{"formula": "LaThN2I", "sg": "P21/m", "case": "at 3 GPa", "xc": "DFT (PBEsol)", "remark": "without LO-TO splitting", "highest Γ-point phonon frequency [1/cm]": 607}
{"formula": "Ag4SrSb2", "sg": "R-3m", "case": "on the lattice of Ag4SrAs2", "xc": "r2SCAN meta-GGA", "remark": "without LO-TO splitting", "highest Γ-point phonon frequency [1/cm]": 180}